When a surface Zr atom (bonded to 6 O, and to N of the adsorbate; 1.1 Å below the adsorbate-free surface's top heavy atom; one of 4 alike) beside the adsorbed product of the step Hf(NMe2)3* → Hf(NMe2)2* + NMe2* (earlier: Hf(NMe2)4 dissociates at its bond to NMe2) on clean monoclinic ZrO2(-111) slab (adsorbate coverage of 0.75 per nm²) is calculated with PBEsol ΔSCF on r²SCAN+rVV10 geometries (remark: its lab check passed, but had no case like this; its calibration, in a metal, may not carry over; the product may have lower forms; less sure for a transition metal in a compound), the core-level Zr 3d5/2 binding energy (from the vacuum level of the adsorbate-free surface, calibrated to one measured line) is 186.27 eV.